crystal; space group; case; functional; remark; result
Li₄S₄Sn; No. 121; -; DFT (r2SCAN); -; "isotropic shear modulus μ (Hill approximation) 12.48 GPa; Hill Young's modulus EH 31.77 GPa; elastic stiffness coefficient c11 52.27 GPa; elastic stiffness coefficient c12 14.83 GPa; elastic stiffness coefficient c13 17.29 GPa"
Ga₂MoTa₂; No. 127; -; PET-OMAD-S (machine-learned potential); -; "elastic stiffness coefficient c44 142.7 GPa; ν (Hill average) 0.278; vL (polycrystal) 5.131 km s⁻¹; polycrystalline transverse sound velocity 2.847 km s⁻¹; Debye characteristic temperature from elastic data 376.8 K"
Mg₂N₄SiSn; No. 121; -; DFT-PBEsol; without LO-TO splitting; highest phonon wavenumber at q = 0 (without LO–TO splitting) 775 cm-1
LaNi4Ag; F-43m; on the lattice of LaPt4Ag; PET-OMat-S (machine-learned potential); -; "vL (polycrystal) 2.160 km s⁻¹; polycrystalline transverse sound velocity 0.977 km s⁻¹; Debye characteristic temperature from elastic data 123.2 K"
La3InN2; P63/mmc; -; DFT (r2SCAN); -; calculated band-gap energy 0.00 eV
Pd7Al3; C2/m; -; vdW-DF-cx; -; calculated band-gap energy 0.00 eV
C₁₀H₁₀Cl₂CdN₆O₂; No. 2; -; HSE06+D3(BJ); -; calculated band-gap energy 3.80 eV
Mg5ZnS4Te2; P3m1; -; DFT-PBEsol; doubtful; "direction-averaged optical dielectric constant 5.163; orientationally averaged refractive index in the long-wavelength limit 2.272"
Sr6LiMgIn4; C2/m; -0.5% uniaxial strain along [100]; DFT-PBEsol; -; volume 32.8 Å^3/atom
TiNi5; Cmmm; +1.5% biaxial strain in the (001) plane; MN15-L; -; DOS near EF (about ±0.2 eV) 0.971 states/eV per atom
U3O8; Cmmm; started as Cmmm; hybrid DFT (HSE06); -; net magnetic moment μ 0.18 Bohr magnetons per atom
Ag₅F₄H; No. 166; -; DFT (r2SCAN); -; volume 13.4 Å^3/atom
Co₃W; No. 223; -; hybrid DFT (HSE06); -; "DOS near EF (about ±0.2 eV) 0.335 states/eV per atom; spin polarization near the Fermi level -83.35 %; max. atomic spin moment ms 1.287 Bohr magnetons"
Co₉FePt₂; No. 156; (112̄0) plane strained biaxially by +1%; hybrid DFT (HSE06); doubtful: the cells may be in different spin or electronic states, so their differences needn't come from the stated change; net magnetic moment μ 1.79 Bohr magnetons per atom
SnAu2H8; P-1; +1.6% uniaxial strain along [100], other dimensions held; r²SCAN+D3(BJ); doubtful: the average over energy may be far from the value at the Fermi level itself, and can even change the other way; DOS near EF (about ±0.4 eV) 0.034 states/eV per atom
Al₂Ni₃Rh₃; No. 47; at the lattice parameters of Pt₃Rh₃Al₂; hybrid DFT (HSE06); -; calculated band-gap energy 0.00 eV